DFT results

When Hf3Ti (Pmm2) is calculated with r²SCAN, the avg. Bader vol. (Hf) is 23.0 Å³ and the avg. Bader vol. (Ti) is 15.6 Å³.

We ran r²SCAN+U on hureaulite (Mn$_5$(HPO$_4$)$_2$(PO$_4$)$_2$·4H$_2$O) and found that its avg. Bader vol. (Mn) is 10.3 Å³, its avg. Bader vol. (H) is 1.5 Å³, its avg. Bader vol. (P) is 2.8 Å³ and its avg. Bader vol. (O) is 15.1 Å³.

We ran r²SCAN on orthorhombic Ga$_5$Sn (Cmmm) and found that its avg. Bader vol. (Ga) is 18.8 Å³ and its avg. Bader vol. (Sn) is 24.1 Å³.

When cubic HfMnRhRu (F$\bar{4}$3m) is calculated with r²SCAN, the avg. Bader vol. (Hf) is 12.4 Å³, the avg. Bader vol. (Mn) is 11.3 Å³, the avg. Bader vol. (Ru) is 19.2 Å³ and the avg. Bader vol. (Rh) is 19.1 Å³.